Simulation summary

According to HSE06, a neutral W vacancy (next to 3 Mo, 2 Nb and 3 W) in NbW4Mo (P3m1) (36-atom simulation cell, with respect to the elemental phases) (remark: doubtful: it includes the strain energy of another functional's geometry) has an E_f of 4.10 eV.
At the HSE06+D3(BJ) level, neutral Se on the Hg site in HgSe (Pnma) (in the mercury-rich limit, using a cell of 32 atoms) (remark: doubtful: it includes the strain energy of another functional's geometry) shows an E_f of 1.66 eV.
According to PBEsol, a neutral Cu vacancy (site 1 of 2) in NiCu2Al (I-4m2) (32-atom simulation cell, with respect to the elemental phases) has an E_f of 1.22 eV.
At the HSE06 level, a neutral W vacancy in WMoSiGe3 (Cm) (36-atom cell, from the pure elements) (remark: doubtful: it includes the strain energy of another functional's geometry) shows an E_f of 2.24 eV.
At the PBEsol level, neutral Ga on the Ca site in Ca2PtZn3Ga4 (P-4m2) (30-atom simulation cell, with respect to the elemental phases) shows an E_f of 2.44 eV.
At the LDA level, a neutral N vacancy in U2AsN2 (P-3m1) (30-atom cell, from the pure elements) (remark: doubtful: it includes the strain energy of another functional's geometry) shows an E_f of 4.17 eV.
According to r2SCAN+D3(BJ)-ATM, a neutral C vacancy in YAlCO (P63mc) (32-atom cell, from the pure elements) has an E_f of 2.96 eV.
According to PET-OMat-S (machine-learned potential), neutral As on the P site (site 2 of 2) in In3PAsSb (Pmm2) (24-atom simulation cell, with respect to the elemental phases) has an E_f of -0.07 eV.
According to SevenNet-l3i5 (machine-learned potential), neutral Nb on the La site in Ba2LaNbO6 (P21/c) (40-atom simulation cell, with respect to the elemental phases) (remark: doubtful) has an E_f of 2.64 eV.
According to PET-OMAD-S (machine-learned potential), a neutral Na vacancy (site 1 of 2) in ordered Na0.75Li0.25I (Cmmm) (32-atom simulation cell, with respect to the elemental phases) has an E_f of 2.73 eV.
At the r2SCAN level, neutral Y on the Al site (5-fold site) in YAl6 (P4/nbm) (in the aluminum-rich limit, using a cell of 28 atoms) shows an E_f of 0.90 eV.
At the LDA level, a neutral B interstitial in Au4In10Bi (P-1) (30-atom simulation cell, with respect to the elemental phases) (remark: doubtful: it includes the strain energy of another functional's geometry) shows an E_f of 2.40 eV.
According to r2SCAN, a neutral Ni vacancy in HfNiP (Pnma) (24-atom simulation cell, with respect to the elemental phases) has an E_f of 0.88 eV.
According to optB88-vdW, neutral Co on the W site in WCo2Ni (P4/mmm) (32-atom simulation cell, with respect to the elemental phases) (remark: doubtful: it includes the strain energy of another functional's geometry) has an E_f of 0.53 eV.
At the PET-OMat-S (machine-learned potential) level, a neutral Y vacancy in YPt2Pd (P4/mmm) (32-atom simulation cell, with respect to the elemental phases) shows an E_f of 5.33 eV.
At the MACE-MPA-0 (machine-learned potential) level, a neutral Pt vacancy (site 4 of 5) in RuPt12Pd3 (P4/mmm) (32-atom cell, from the pure elements) shows an E_f of 1.14 eV.
At the r2SCAN-L level, a neutral Al vacancy (next to 6 Al and 6 Zr) in HfZr3Al2C2 (P3m1) (32-atom simulation cell, with respect to the elemental phases) shows an E_f of 2.52 eV.
According to r2SCAN+SOC, a neutral N vacancy (site 2 of 4) in In3N2P (P3m1) (36-atom simulation cell, with respect to the elemental phases) (remark: doubtful: it includes the strain energy of another functional's geometry) has an E_f of 1.16 eV.
According to r2SCAN, a neutral native Sc interstitial in ScZr4Se8 (R-3m) (26-atom simulation cell, with respect to the elemental phases) has an E_f of -1.66 eV.
According to rev-vdW-DF2, a neutral Ge vacancy (5-fold site) in Sr2Mg4SnGe3 (P-4m2) (30-atom simulation cell, with respect to the elemental phases) (remark: doubtful: it includes the strain energy of another functional's geometry) has an E_f of 1.98 eV.
At the rMS-RPBEl level, a neutral Ni vacancy (site 4 of 4) in MnFePt2Ni4 (Pmm2) (32-atom cell, from the pure elements) (remark: doubtful: it includes the strain energy of another functional's geometry) shows an E_f of 2.05 eV.
At the rVV10 level, a neutral Te vacancy (site 2 of 4) in HfSnS2Te2 (P3m1) (36-atom simulation cell, with respect to the elemental phases) (remark: doubtful) shows an E_f of 2.66 eV.
At the HSE06 level, neutral Zr on the Hf site (site 2 of 4) in a sheet of Hf4ZrSe8Te2 (30-atom simulation cell, with respect to the elemental phases) (remark: doubtful: it includes the strain energy of another functional's geometry) shows an E_f of -0.02 eV.
According to optPBE-vdW, a neutral Y vacancy in YPd5Ga (P4/mmm) (28-atom simulation cell, with respect to the elemental phases) has an E_f of 5.36 eV.
At the HSE06 level, a neutral Te vacancy (site 4 of 7) in Ge2Sb4STe7 (Cm) (42-atom simulation cell, with respect to the elemental phases) (remark: doubtful: it includes the strain energy of another functional's geometry) shows an E_f of 1.59 eV.
At the HSE06 level, neutral P on the Ga site (next to 4 Sb) in In2Ga2PSb3 (Amm2) (32-atom simulation cell, with respect to the elemental phases) (remark: doubtful: it includes the strain energy of another functional's geometry) shows an E_f of 2.09 eV.
According to MACE-MPA-0 (machine-learned potential), a neutral Hg vacancy (next to 3 S and 1 Te) in Cd2Hg2STe3 (P3m1) (32-atom simulation cell, with respect to the elemental phases) has an E_f of 0.59 eV.
At the PBEsol level, a neutral O vacancy (next to 1 Hf and 1 Zr) in Hf3ZrO8 (I-42m) (24-atom cell, from the pure elements) shows an E_f of 6.08 eV.
According to PET-OMat-S (machine-learned potential), a neutral Zn vacancy in V2ZnN (R-3m) (28-atom simulation cell, with respect to the elemental phases) has an E_f of 1.91 eV.
At the PBEsol level, a neutral F interstitial in In2Ga2PAs3 (Pm) (32-atom simulation cell, with respect to the elemental phases) shows an E_f of -2.05 eV.
At the HSE06 level, neutral Ta on the Zn site (next to 12 Zn) in TaZn7 (Fm-3m) (in the tantalum-rich limit, using a cell of 32 atoms) (remark: doubtful: it includes the strain energy of another functional's geometry) shows an E_f of -0.04 eV.
At the LDA level, a neutral Na-on-Y antisite (site 2 of 2) in NaYO2 (C2/c) (32-atom cell, from the pure elements) (remark: doubtful: it includes the strain energy of another functional's geometry) shows an E_f of 9.10 eV.